{"formula": "strontium calcium orthosilicate", "sg": "Cmcm", "xc": "HSE06 hybrid DFT", "remark": "doubtful: it includes the strain energy of another functional's geometry", "formation energy [eV per atom]": -3.0}
{"formula": "C2 Ga1 Ge1 V4", "sg": "P-6m2", "xc": "MACE-MPA-0 (machine-learned potential)", "formation energy [eV per atom]": -0.5}
{"formula": "β-mercury(II) sulfide", "sg": "F-43m", "xc": "PET-MAD-S 1.6 (machine-learned potential)", "remark": "doubtful: it includes the strain energy of another functional's geometry", "formation energy [eV per atom]": -0.2, "expt.": "formation enthalpy = -53.6 kJ/mol, or -0.278 eV/atom (black, cubic)"}
{"formula": "Al1 Cr1 Fe2", "sg": "P4/mmm", "xc": "PET-OMat-S (machine-learned potential)", "formation energy [eV per atom]": -0.2}
{"formula": "C2 Fe3", "sg": "Cmcm", "xc": "DFT-LDA", "remark": "doubtful: it includes the strain energy of another functional's geometry", "formation energy [eV per atom]": 0.0}
{"formula": "ordered Ga0.5Al0.5P", "sg": "Cm", "xc": "DFT-LDA", "remark": "doubtful: it includes the strain energy of another functional's geometry", "formation energy [eV per atom]": -0.5}
{"formula": "Zr4C2TeSe", "sg": "P-6m2", "xc": "HSE06 hybrid DFT", "formation energy [eV per atom]": -1.2}
{"formula": "Pd2Al", "sg": "C2/m", "xc": "r2SCAN meta-GGA", "formation energy [eV per atom]": -0.8}
{"formula": "N4 Nb1 O2 Ta1 Y2", "sg": "Pm", "xc": "DFT (PBEsol)", "formation energy [eV per atom]": -2.0}
{"formula": "Sc2Ag2Cu2InSn", "sg": "P-4m2", "xc": "vdW-DF3-opt1", "formation energy [eV per atom]": -0.3}
{"formula": "Al1 Ga2 Mn6", "sg": "C2/m", "xc": "MACE-MPA-0 (machine-learned potential)", "formation energy [eV per atom]": -0.1}
{"formula": "Au1 Pd1 Sn6", "sg": "R-3", "xc": "DFT-LDA", "remark": "doubtful: it includes the strain energy of another functional's geometry", "formation energy [eV per atom]": -0.2}
{"formula": "Mo1 Nb1 Ti6", "sg": "P4/mmm", "xc": "DFT-LDA", "remark": "doubtful: it includes the strain energy of another functional's geometry", "formation energy [eV per atom]": 0.1}
{"formula": "Fe7 Re6", "sg": "R-3m", "xc": "DFT-LDA", "remark": "doubtful: it includes the strain energy of another functional's geometry", "formation energy [eV per atom]": -0.2}
{"formula": "Co2 Mg1 Sn1", "sg": "P4/mmm", "xc": "mBEEF", "formation energy [eV per atom]": 0.0}
{"formula": "ordered Ba0.8Ca0.2Te", "sg": "R-3m", "xc": "SCAN", "remark": "doubtful: it includes the strain energy of another functional's geometry", "formation energy [eV per atom]": -2.0}
{"formula": "Ca2 In9 La1", "sg": "I4/mmm", "case": "I4/mmm order with 67% unlike pairs", "xc": "r2SCAN meta-GGA", "formation energy [eV per atom]": -0.5}
{"formula": "S1 Te7 Ti2 W2", "sg": "P3m1", "xc": "r²SCAN+rVV10", "formation energy [eV per atom]": -0.4}
{"formula": "As1 O1 S1", "sg": "I4/mmm", "xc": "DFT-LDA", "formation energy [eV per atom]": -0.8}
{"formula": "In5 O8 Sr1", "sg": "F-43m", "xc": "DFT (PBEsol)", "formation energy [eV per atom]": -1.8}
{"formula": "Mg2ZnAl2", "sg": "P2/m", "xc": "HSE06 hybrid DFT", "formation energy [eV per atom]": 0.0}
{"formula": "Ge4 N3 P5", "sg": "R3", "xc": "OFR2", "formation energy [eV per atom]": 0.2}
{"formula": "H4 Mg1 Rb2", "sg": "I4/mmm", "xc": "HSE06 hybrid DFT", "formation energy [eV per atom]": -0.3}
{"formula": "Pb3 Te4 Zn1", "sg": "R-3m", "xc": "PET-MAD-S 1.6 (machine-learned potential)", "formation energy [eV per atom]": -0.4}
{"formula": "BaGaP2O8", "sg": "C2/m", "xc": "MACE-MPA-0 (machine-learned potential)", "formation energy [eV per atom]": -2.5}
{"formula": "H2 S1 Sr2", "sg": "P-3m1", "xc": "DFT (PBEsol)", "formation energy [eV per atom]": -1.2}
{"formula": "Y5Cu4Ga", "sg": "P4/mmm", "xc": "DFT (PBEsol)", "formation energy [eV per atom]": -0.3}
{"formula": "Sb1 Sc2 Te1", "sg": "R-3m", "xc": "LAK", "remark": "doubtful: it includes the strain energy of another functional's geometry", "formation energy [eV per atom]": -1.0}
{"formula": "Cs2MgClI3", "sg": "Immm", "xc": "r2SCAN meta-GGA", "formation energy [eV per atom]": -1.8}
{"formula": "Ta4 V1 W1", "sg": "Pmma", "xc": "HSE06 hybrid DFT", "remark": "doubtful: it includes the strain energy of another functional's geometry", "formation energy [eV per atom]": 0.0}
{"formula": "Mg1 O1 Sc2 Ti1", "sg": "P4/mmm", "xc": "r2SCAN meta-GGA", "formation energy [eV per atom]": -1.2}
{"formula": "B1 Cs1 F2 H2", "sg": "P-4m2", "case": "Pmm2 order with 67% unlike pairs", "xc": "r2SCAN meta-GGA", "formation energy [eV per atom]": -1.8}